DFT results

HfV3C4 (R-3m), (11-20) surface, 7.5 Å film; DFT (PBEsol); density of states within about 0.2 eV of the Fermi level: 0.489 states/eV per atom
tetragonal Ir₄Mg₃Ta (P4/mmm), neutral Mg-on-Ta antisite (Mg_Ta), 32 atoms per supercell; r2SCAN meta-GGA; density of states within about 0.4 eV of the Fermi level: 0.338 states/eV per atom
orthorhombic N₄TaW₃ (Pmm2), Sb-on-W substitution (Sb_W) (site 2 of 3), substitution level 1/12; HSE06 hybrid DFT; substitution energy: 3.19 eV
tetragonal BiCa₄ITe₂(100) surface (I4/mmm), 15.8 Å slab; r2SCAN meta-GGA; calculated band gap: 1.46 eV
Hf5N4 (I4/m); PET-OMAD-S (machine-learned potential); formation energy: -1.77 eV per atom
SbN2F5 (Immm), C substituting for N, 1 in 8; HSE06+D3 (remark: doubtful: two programs disagree under rVV10); largest spin moment on one atom: 0.536 μB
tetragonal Au₅Ca₈Pd (I-4), neutral Au vacancy (V_Au) (site 1 of 2), 28 atoms per supercell; TM; density of states within about 0.4 eV of the Fermi level: 0.566 states/eV per atom
rhombohedral BiSSc₂(11-20) surface (R-3m), 7.6 Å slab; DFT (PBEsol); density of states within about 0.2 eV of the Fermi level: 0.524 states/eV per atom
tetragonal Mo₄Rh₅Zn (P4/mmm); r2SCAN meta-GGA; density of states within about 0.2 eV of the Fermi level: 0.529 states/eV per atom
orthorhombic Cd₃Hg₃SeTe₅ (Pmm2), neutral Hg vacancy (V_Hg) (site 3 of 3), 24-atom simulation cell, with respect to the elemental phases; HSE06 hybrid DFT (remark: doubtful: it includes the strain energy of another functional's geometry); formation energy: 2.51 eV
Na2TlNbO4 (I-42m); HSE06 hybrid DFT; calculated widest gap near the Fermi level: 4.586 eV; calculated gap between filled and empty levels: 4.586 eV
tetragonal Cu₂V₃ (I4/mmm), Ni-on-Cu substitution (Ni_Cu), substitution level 1/10; r2SCAN meta-GGA; lattice constant a: 3.005 Å; lattice constant c: 13.83 Å; mean distance from the doped site to its 14 nearest neighbours: 2.682 Å; change in volume per atom: -0.415 %
V2AlC (R3m); TM; density of states within about 0.2 eV of the Fermi level: 0.536 states/eV per atom; mean Fermi velocity: 3.222 10⁵ m/s
tetragonal AuCu₃PdPt (I4/mmm); PET-OMat-S (machine-learned potential); formation energy: -0.12 eV per atom
tetragonal Co₂Fe (P4/mmm), neutral Co vacancy (V_Co) (next to 8 Fe), Fe-rich limit, 24-atom supercell; r2SCAN+rVV10 (remark: doubtful: it includes the strain energy of another functional's geometry); formation energy: 2.00 eV
tetragonal LaO₈Si₂Ta (I-4), neutral Si interstitial (Siᵢ), 24 atoms per supercell; r2SCAN meta-GGA (remark: doubtful); largest spin moment on one atom: 0.500 μB